{"formula": "orthorhombic ordered Sr0.5Ca0.5Cu", "sg": "Amm2, No. 38", "xc": "r2SCAN", "net magnetic moment [μB/atom]": 0.00}
{"formula": "LiNbO3-type FeInO3", "sg": "R3c", "xc": "r²SCAN+U", "density [g/cm³]": 6.40, "energy above competing phases [meV/atom]": 35}
{"formula": "Ag5(HF2)2F8", "sg": "C2/m", "xc": "PBEsol", "static dielectric constant": 18.4}
{"formula": "tetragonal Ga4Au4UCa", "sg": "P4mm, No. 99", "xc": "PBE", "volume [Å³/atom]": 20.6}
{"formula": "monoclinic Mo3Cd3Na2F18", "sg": "C2, No. 5", "xc": "r²SCAN+U", "remark": "the magnetic order is undecided", "net magnetic moment [μB/atom]": 0.00}
{"formula": "tetragonal Rh2KAs2", "sg": "I4/mmm, No. 139", "xc": "r²SCAN+rVV10", "formation energy [eV/atom]": -0.69}
{"formula": "hexagonal ordered KW1.5Mo1.5Te3", "sg": "P-6, No. 174", "xc": "r²SCAN+rVV10", "shear modulus [GPa]": 23, "Young's modulus [GPa]": 57}
{"formula": "rhombohedral Cd2NaCsS3", "sg": "R3m, No. 160", "xc": "HSE06", "volume [Å³/atom]": 27.6}
{"formula": "rhombohedral VFeO3", "sg": "R-3, No. 148", "xc": "r²SCAN+U", "volume [Å³/atom]": 10.1}
{"formula": "double perovskite strontium aluminum niobate", "xc": "derived from the RPA on formation and cohesion (on PBEsol's orbitals)", "formation energy per O atom by the RPA [eV]": -5.40}
{"formula": "tetragonal Rh2ZrSi2", "sg": "I4/mmm, No. 139", "xc": "r2SCAN", "bulk modulus [GPa]": 203}
{"formula": "orthorhombic LiBO2 (lithium metaborate)", "sg": "Pna2_1, No. 33", "xc": "r2SCAN", "density [g/cm³]": 2.87, "energy above competing phases [meV/atom]": -18, "measured": "LiBO2 (phase not stated): density = 2.18 g/cm³ (298 K, monoclinic)"}
{"formula": "rhombohedral YAlB2O6", "sg": "R-3, No. 148", "xc": "PBE", "formation energy [eV/atom]": -2.90}
{"formula": "Pt3SbSe5", "sg": "R3", "xc": "r2SCAN", "formation energy [eV/atom]": -0.42}
{"formula": "triclinic Mn5Ni2O12", "sg": "P-1, No. 2", "xc": "PBE", "energy above competing phases [meV/atom]": 26, "cohesive energy [eV/atom]": 4.98}
{"formula": "LiMoO2", "sg": "F-43m", "xc": "r2SCAN", "volume [Å³/atom]": 9.1}
{"formula": "cubic TlCs3Cl6", "sg": "F-43m, No. 216", "xc": "r2SCAN", "bulk modulus [GPa]": 14}
{"formula": "cubic NiI (nickel(I) iodide)", "sg": "F-43m, No. 216", "xc": "r²SCAN+rVV10", "formation energy [eV/atom]": 0.14}
{"formula": "orthorhombic BeNaN", "sg": "Cmce, No. 64", "xc": "r²SCAN+rVV10", "net magnetic moment [μB/atom]": 0.00}
{"formula": "cubic FeRb3F6", "sg": "Fm-3m, No. 225", "xc": "HSE06", "narrowing of the HSE06 gap on aligning the spins [eV]": 0.01, "HSE06 gap with parallel spins [eV]": 5.23}
{"formula": "cubic Be4CoRe", "sg": "F-43m, No. 216", "xc": "PBE", "volume [Å³/atom]": 9.2}
{"formula": "monoclinic ordered ThI0.5Cl3.5", "sg": "C2, No. 5", "xc": "r²SCAN+rVV10", "density [g/cm³]": 4.51, "energy above competing phases [meV/atom]": 49, "cohesive energy [eV/atom]": 4.72}
{"formula": "cubic ordered CsHg0.5Zn0.5F3", "sg": "Fm-3m, No. 225", "xc": "DD-r²SCANH with spin-orbit coupling", "calculated band gap [eV]": 6.03}
{"formula": "monoclinic TcCr2Li3O6", "sg": "C2/m, No. 12", "xc": "r²SCAN+rVV10", "formation energy [eV/atom]": -2.18}
{"formula": "tetragonal PdK2I6", "sg": "P4/mnc, No. 128", "xc": "r²SCAN+rVV10", "net magnetic moment [μB/atom]": 0.00}
{"formula": "cubic SmKCs2Cl6", "sg": "Fm-3m, No. 225", "xc": "r²SCAN+rVV10", "volume [Å³/atom]": 35.0}
{"formula": "monoclinic Ga3AsS3", "sg": "Cm, No. 8", "xc": "HSE06", "calculated band gap [eV]": 1.76}
{"formula": "orthorhombic Be3Tl2S4", "sg": "Ibam, No. 72", "xc": "r²SCAN+rVV10", "formation energy [eV/atom]": -0.90}
{"formula": "cubic antiperovskite Ca3AsN", "xc": "PBEsol", "density [g/cm³]": 3.34}
{"formula": "Co2SiSe4", "sg": "Pban", "xc": "r²SCAN+rVV10", "net magnetic moment [μB/atom]": 0.00}
{"formula": "CsAlO2", "sg": "Fd-3m", "case": "no spin", "xc": "PBE", "density [g/cm³]": 4.61, "cohesive energy [eV/atom]": 5.09}
{"formula": "orthorhombic MoNbO4", "sg": "Cmmm, No. 65", "xc": "r²SCAN+U", "volume [Å³/atom]": 12.0}